DFT results

DFT (PBEsol) gives cubic CaO (Pm-3m) an energy relative to the rock-salt phase of 461.4 meV per atom.